formula, system, method, remark, "energy for the molecule to squeeze through the adlayer, with the gas-phase molecule as zero [eV]"
Si2H6 on Ru(0001) with 3.1 Me-amd nm⁻² preadsorbed, "1.59 nm² cell, Me-amd: N,N'-dimethylacetamidinate", rev-vdW-DF2, "a rough estimate, and no saddle", 0.32